When CuSn5Sb4 in I4/mmm, no. 139 is calculated with PET-OMat-S (machine-learned potential), the bulk modulus is 52 GPa.

We ran SOGGA11 on MgZrTe2 in P63/mmc, no. 194 and found that its bulk modulus is 68 GPa.

We ran PBEsol on CaIn2Bi in P4/mmm, no. 123 and found that its bulk modulus is 41 GPa.

When Cu7Ag in Fm-3m, no. 225 (in the Pd7Ag lattice) is calculated with GFN1-xTB (tight binding), the bulk modulus is 47 GPa.

When CdYPd5AsP in P4mm is calculated with MACE-MPA-0 (machine-learned potential), the bulk modulus is 114 GPa.

Experiment gives unstrained TaSe2 (phase not stated) a bulk modulus of 44 GPa. We ran rVV10 on tantalum(IV) selenide (TaSe2) in R-3m, no. 166 (in the TaS2 lattice) and found that its bulk modulus is 94 GPa.

We ran LDA on BaPb2Te2Se in Immm, no. 71 and found that its bulk modulus is 47 GPa.

We ran MACE-MPA-0 (machine-learned potential) on Ti5Mo in P-3m1, no. 164 (in the V5Mo lattice) and found that its bulk modulus is 264 GPa.

We ran r2SCAN on C15 HfFe2 and found that its bulk modulus is 154 GPa.

When Ca3ZnO in Pm-3m is calculated with BEEF-vdW, the bulk modulus is 44 GPa.

When Fe5Co2Ni5 in C2/m, no. 12 is calculated with MACE-MPA-0 (machine-learned potential), the bulk modulus is 174 GPa.

We ran MACE-MPA-0 (machine-learned potential) on AgIn6Bi in P4/mmm, no. 123 (remark: doubtful: it relaxed to a cell whose proportions differ from the given one's by over 8%) and found that its bulk modulus is 36 GPa.

When Nb5CoSi2 in P-4m2 is calculated with PBEsol, the bulk modulus is 201 GPa.

When Sr3ScPt4 in P4/mmm is calculated with r2SCAN, the bulk modulus is 73 GPa.

When Y3Ru2Pb in P4/mmm, no. 123 is calculated with PET-OMat-S (machine-learned potential), the bulk modulus is 77 GPa.

When Ga3AlBSb5 in R3m, no. 160 is calculated with PET-OMAD-S (machine-learned potential), the bulk modulus is 55 GPa.